Computed values

1. NaTl-type LiZn (Fd-3m), (111) surface, 14.0 Å film: DFT (LDA) workfunction 3.08 eV